{"compound": "orthorhombic CuAu3F9 (copper gold fluoride)", "space_group": "C2221, orthorhombic", "method": "r2SCAN meta-GGA", "V_zz(Cu) [×10²¹ V/m²]": 25.0, "Cu quadrupolar asymmetry parameter η_Q": 0.13, "absolute value of the nuclear quadrupole coupling constant of copper [MHz]": 133, "highest Cu NQR frequency [MHz]": 66.6}
{"compound": "Y2NiRhB2N2", "space_group": "P-4m2", "method": "r2SCAN meta-GGA", "V_zz(Rh) [×10²¹ V/m²]": 8.13, "Rh quadrupolar asymmetry parameter η_Q": 0.00, "V_zz(B) [×10²¹ V/m²]": -1.22, "B quadrupolar asymmetry parameter η_Q": 0.35, "absolute value of the nuclear quadrupole coupling constant of boron [MHz]": 1.20, "highest B NQR frequency [MHz]": 0.611}
{"compound": "monoclinic C2H10F7N2Ta", "space_group": "C2/c, monoclinic", "method": "r²SCAN+rVV10", "V_zz(N) [×10²¹ V/m²]": 2.47, "N quadrupolar asymmetry parameter η_Q": 0.13, "absolute value of the nuclear quadrupole coupling constant of nitrogen [MHz]": 1.22, "highest N NQR frequency [MHz]": 0.954, "V_zz(Ta) [×10²¹ V/m²]": -7.92, "Ta quadrupolar asymmetry parameter η_Q": 0.49}
{"compound": "orthorhombic HfCuTlSeS2", "space_group": "Cmcm, orthorhombic", "method": "r2SCAN meta-GGA", "V_zz(Tl) [×10²¹ V/m²]": -7.88, "Tl quadrupolar asymmetry parameter η_Q": 0.55, "V_zz(Cu) [×10²¹ V/m²]": 1.16, "Cu quadrupolar asymmetry parameter η_Q": 0.10, "absolute value of the nuclear quadrupole coupling constant of copper [MHz]": 6.15, "highest Cu NQR frequency [MHz]": 3.08}